DFT results

crystal; symmetry; system; method; smallest-magnitude principal component of the carbon-13 HFC tensor [MHz]; middle principal component of the carbon-13 HFC tensor (ordered by magnitude) [MHz]; ¹³C hyperfine tensor eigenvalue with the largest absolute value [MHz]; core-polarization contribution to the ¹³C isotropic hyperfine coupling constant [MHz]
C; No. 227; substitutional zirconium dopant (ZrC), charge -1, spin 1/2, about D2d symmetry, nucleus: C with 4 C at 1.54 to 1.55 Å, 4.37 Å from the atom with the most spin, mean of 8 alike; HSE06; 6.54; 6.63; 7.76; -0.15
β-SiC; -; silicon-site zinc (ZnSi), 3C polytype, charge +1, spin 3/2, about Td symmetry, nucleus: C with 3 Si at 1.87 Å and 1 Zn at 2.07 Å, with the most spin, mean of 4 alike; HSE06; -0.76; -0.76; 37.2; -16.7
hexagonal BN; -; carbon–carbon defect pair (CN–CN), at the measured lattice, charge -1, spin 1/2, about C2v symmetry, nucleus: C with 3 B at 1.48 to 1.50 Å, part of the defect and with the most spin, mean of 2 alike; HSE06; -15.2; -16.1; 74.3; -33.6